First-principles data

Formula	System	Theory	Remark	E_HOMO of the slab's top half (vs. vacuum level) [eV]	CBM of the slab's upper half vs. vacuum [eV]
GaN(0001) with every outermost Ga singly capped (NH₂:NH₃ = 3:1), following NH₂ → Br ligand exchange at 1.0 nm⁻²	cell area 1.05 nm²	HSE06//r²SCAN+rVV10	the polar slab has an unscreened field	-6.18	-1.94
surface formed by adsorbing 1.9 HF per nm² on fluorinated rutile GeO₂(110) with terminal and bridging F coverages of 5.6 and 5.6 nm⁻², respectively	cell area 1.07 nm²	r²SCAN+rVV10	sensitive to the slab's thickness	-9.93	-7.21